Computed values

r2SCAN predicts that the barium americium zirconium oxide Ba2AmZrO6 (space group P4/mmm, tetragonal) has a formation energy of -3.30 eV/atom.

r²SCAN+rVV10 predicts that the potassium sodium actinium iodide KNa2AcI6 (space group R3, rhombohedral) has a formation energy of -1.61 eV/atom.

r²SCAN+U predicts that the rubidium manganese chromium fluoride RbMnCrF6 (space group P312, trigonal) has a formation energy of -3.05 eV/atom.

r2SCAN gives CsAlBP2O9H (space group P2_1/c, monoclinic) a formation energy of -2.55 eV/atom.

r²SCAN+rVV10 predicts that the cesium silver mercury chloride Cs2AgHgCl5 (space group Cmc2_1, orthorhombic) has a formation energy of -1.47 eV/atom.

r²SCAN+U+rVV10 gives the rubidium cadmium manganese bromide RbCdMnBr5 (space group C2/c, monoclinic) a formation energy of -1.33 eV/atom.

r²SCAN+U gives the calcium zinc manganese oxide Ca2ZnMnO5 (space group Cmc2_1, orthorhombic) a formation energy of -2.46 eV/atom.

r²SCAN+rVV10 gives Rb2UZr2Se6 (space group C2/m) a formation energy of -1.60 eV/atom.

r2SCAN predicts that intermetallic La3Mg2Pt3In (space group Amm2, orthorhombic) has a formation energy of -1.01 eV/atom.

r²SCAN+rVV10 gives the potassium thallium lead bromide KTlPb2Br6 (space group R3, rhombohedral) a formation energy of -1.19 eV/atom.

r2SCAN predicts that the barium molybdenum oxide Ba2MoO5 (space group I4mm, tetragonal) has a formation energy of -2.73 eV/atom.

r2SCAN gives the rubidium sodium hydride Rb4NaH5 (space group R-3m, rhombohedral) a formation energy of -0.22 eV/atom.